Calculated properties

Q: What does r2SCAN with HSE06 band edges give for Nb on Si's site in SiP2O7 [P63/m] (in the growth that favours it most) (remark: further charges may be stable)?
A: The formation energy ΔE_f with the Fermi level at the center of the bandgap is 1.23 eV.

Q: What does r2SCAN with HSE06 band edges give for Nb replacing Zr in Ca3HfZr2N6 [C2/m, no. 12] (in the growth that favours it most) (remark: further charges may be stable)?
A: The formation energy ΔE_f with the Fermi level at the center of the bandgap is -0.72 eV.

Task: estimate the r2SCAN with HSE06 band edges result for Y replacing Ba in BaLa2PtO5 [P4/mbm, no. 127] (in the growth that favours it most).
Answer: formation energy ΔE_f with the Fermi level at the center of the bandgap 3.04 eV

Task: estimate the r2SCAN with HSE06 band edges result for Ti on Nb's site in fergusonite YNbO4 [C2/c] (in the growth that favours it most).
Answer: formation energy ΔE_f with the Fermi level at the center of the bandgap 0.02 eV

Q: What does r2SCAN with HSE06 band edges give for interstitial Mg in dimagnesium silicate (Mg2SiO4) [Cmc21, no. 36] (in the growth that favours it most) (remark: further charges may be stable)?
A: The formation energy ΔE_f with the Fermi level at the center of the bandgap is 3.93 eV.

Q: What does r2SCAN with HSE06 band edges give for Sb replacing Ge in lutetium digermanate (Lu2Ge2O7) [P-1, no. 2] (site 2i at 0.23 0.94 0.35, in the growth that favours it most)?
A: The formation energy ΔE_f with the Fermi level at the center of the bandgap is 0.60 eV.

Q: What does r2SCAN with HSE06 band edges give for a Ge-on-Mg antisite defect in Mg6GeO8 [Fm-3m, no. 225] (in the growth that favours it most) (remark: further charges may be stable)?
A: The formation energy ΔE_f with the Fermi level at the center of the bandgap is 1.10 eV.

Task: estimate the r2SCAN with HSE06 band edges result for Ge on Zr's site in Zr3GeO8 [I-42m] (site 4d at 0 0.5 0.25, in the growth that favours it most) (remark: further charges may be stable).
Answer: formation energy ΔE_f with the Fermi level at the center of the bandgap 0.63 eV

Q: What does r2SCAN with HSE06 band edges give for interstitial In in corundum-type indium sesquioxide (in the growth that favours it most) (remark: further charges may be stable)?
A: The formation energy ΔE_f with the Fermi level at the center of the bandgap is -1.21 eV.

Task: estimate the r2SCAN with HSE06 band edges result for Ti replacing Nb in Li8Nb2O9 [P-1, no. 2] (site 2i at 0.14 0.12 0.86, in the growth that favours it most) (remark: further charges may be stable).
Answer: formation energy ΔE_f with the Fermi level at the center of the bandgap -0.07 eV

Task: estimate the r2SCAN with HSE06 band edges result for Ni on Ti's site in SrTiO3 [Imma] (in the growth that favours it most) (remark: further charges may be stable; By its imaginary polar vibration the perfect crystal would distort at 0 K, and these numbers are for the undistorted form).
Answer: formation energy ΔE_f with the Fermi level at the center of the bandgap 0.21 eV

Q: What does r2SCAN with HSE06 band edges give for interstitial Zn in Cd2ZnO3 [Imm2] (in the growth that favours it most) (remark: further charges may be stable)?
A: The formation energy ΔE_f with the Fermi level at the center of the bandgap is -0.85 eV.

Q: What does r2SCAN with HSE06 band edges give for interstitial Ga in Rh2O3(II)-type gallia (in the growth that favours it most)?
A: The formation energy ΔE_f with the Fermi level at the center of the bandgap is 1.82 eV.

Task: estimate the r2SCAN with HSE06 band edges result for Sb replacing Sn in Mg6SnO8 [Fm-3m, no. 225] (in the growth that favours it most) (remark: further charges may be stable; The perfect crystal gains by a distortion that a defect or a carrier set off in another calculation, so it is probably unstable at 0 K, and these numbers are for the undistorted form).
Answer: formation energy ΔE_f with the Fermi level at the center of the bandgap -0.61 eV

Task: estimate the r2SCAN with HSE06 band edges result for Mo on V's site in V2Te2O9 [P21/c] (site 4e at -0.0 0.25 0.04, in the growth that favours it most) (remark: further charges may be stable).
Answer: formation energy ΔE_f with the Fermi level at the center of the bandgap -0.59 eV

Task: estimate the r2SCAN with HSE06 band edges result for Ho replacing Li in ilmenite-type lithium metaniobate [R-3, no. 148] (in the growth that favours it most) (remark: further charges may be stable).
Answer: formation energy ΔE_f with the Fermi level at the center of the bandgap -1.66 eV